DFT results

Task: estimate the strained cells' stresses (r²SCAN) result for In4Se3 (Pnnm) (temperature: 600, bands: hse06, carriers: electrons, doping: 19).
Answer: P-wave modulus (AMSET input) 50 GPa